Computed values

Within evGW0@r2SCAN, Mg$_{4}$Mo$_{3}$WN$_{8}$ in No. 44 is found to have a calculated band gap of 1.30 eV.

CoSb2O6 in P-31m was studied in PET-OMat-S (machine-learned potential), where its elastic constant C44 equals 44.17 GPa, its Poisson's ratio (Hill average) equals 0.295, its longitudinal speed of sound in a polycrystal equals 5.668 km/s, its transverse speed of sound in a polycrystal equals 3.056 km/s and its elastic Debye temperature equals 442.3 K.

MnRu$_{4}$Pb$_{3}$ in No. 139 (+1.6% biaxial strain parallel to (001), zero out-of-plane strain) was studied in hybrid DFT (HSE06), where its density of states within about 0.4 eV of the Fermi level equals 0.390 states/eV per atom and its largest spin moment on one atom equals 4.410 μB.

Within DFT (PBEsol), Y$_{4}$Hf$_{2}$As$_{5}$P in No. 8 (uniaxial strain ∥ [010]: -2.4%) is found to have a density of states within about 0.4 eV of the Fermi level of 0.284 states/eV per atom, an energy relative to the unstrained cell of 5.432 meV/atom and a uniaxial stress, positive in tension of -3.289 GPa.

TiZrS2Se2 in P-3m1 was studied in vdW-DF-cx, where its density of states within about 0.2 eV of the Fermi level equals 0.289 states/eV per atom.

Within LDA (VWN), Si$_{6}$C$_{5}$Sn in No. 156 (pressurized to 1.5 GPa) is found to have a density of states within about 0.4 eV of the Fermi level of 0.250 states/eV per atom.

HfZrTaS$_{6}$ in No. 156 (lattice parameters set to HfZrTaSe$_{6}$ values) was studied in HSE06+D3(BJ), where its calculated band gap equals 0.00 eV.

Within HSEsol, Sn4Hg2S3Te3 in Pm (at 3 GPa) is found to have a calculated band gap of 0.72 eV.

Within hybrid DFT (HSE06), FePd3Ni4 in I4/mmm is found to have a magnetic moment of 0.95 μB/atom.

Within PET-MAD-S 1.6 (machine-learned potential), KNaPo in No. 129 is found to have a bulk modulus of 16 GPa.

Within DFT (r2SCAN), ScNbN2 in P3m1 is found to have a calculated band gap of 0.00 eV.

Within hybrid DFT (HSE06), Ba$_{2}$CdO$_{3}$ in No. 139 (lattice parameters set to Sr$_{2}$CdO$_{3}$ values) is found to have a calculated band gap of 3.25 eV.

H$_{4}$FeO$_{2}$Br$_{2}$ in No. 12 (spiral magnetic structure, 90° turn angle) was studied in DFT (PBEsol), where its calculated band gap equals 0.00 eV.

Within MACE-MPA-0 (machine-learned potential), TaWN$_{2}$ in No. 164 is found to have a volume of 10.5 Å³/atom.

Within DFT (r2SCAN), ZrCrSb in No. 62 is found to have a magnetic moment of 0.00 μB/atom.

Within rSCAN, WZ AlAs (uniaxial strain ∥ [0001]: -1%) is found to have an electron effective mass of 0.31 m_e. As measured, unstrained AlAs (zinc blende, F-43m) has an electron mass of 0.71 m_e (density-of-states).